compound & system & method & remark & ionization energy [eV] \\
\hline
SnSb$_2$Te$_4$ & isolated sheet, +3% biaxial strain in its plane & PBE & - & 5.15 \\
In$_3$Al$_2$GaSe$_6$ & isolated sheet, +0.75% biaxial strain in its plane & WC & doubtful & 6.14 \\
Re$_2$HfMoS$_4$Se$_4$ & isolated sheet & SCAN & doubtful & 5.32 \\
Pt3TeSSe4 & sheet, +0.8% uniaxial strain along a shortest lattice vector & SCAN & doubtful & 5.94 \\
Bi2S3 & sheet, +1.2% biaxial strain in its plane & PBEsol & - & 6.43 \\
Si$_3$H & isolated sheet, +1% biaxial strain in its plane & LDA & - & 4.80 \\
MnBi$_2$Te$_4$ & isolated sheet & PBEsol & - & 4.71 \\
BiSbTe$_3$ & isolated sheet & HSEsol & doubtful & 5.51 \\
Sn$_2$PtS$_4$Se$_2$ & isolated sheet, +1.6% biaxial strain in its plane & r²SCAN & - & 6.68 \\
ordered W$_{0.5}$Mo$_{0.5}$SSe & isolated sheet, +1.6% biaxial strain in its plane & PBE & doubtful & 5.30 \\
CdCl$_2$ & isolated sheet & WC & - & 8.04 \\
SnSiS2Se2 & sheet, +1.2% biaxial strain in its plane & SCAN & doubtful & 6.06 \\
InS & isolated sheet, +1.6% uniaxial strain in its plane, at right angles to a shortest lattice vector & PBEsol+D3(BJ) & - & 6.21 \\
In6TeSSe4 & sheet & r²SCAN & doubtful & 6.07 \\
ordered SnSe$_{0.5}$Te$_{0.5}$ & isolated sheet & LDA & - & 4.32 \\
GeSe & isolated sheet & LDA & - & 4.40 \\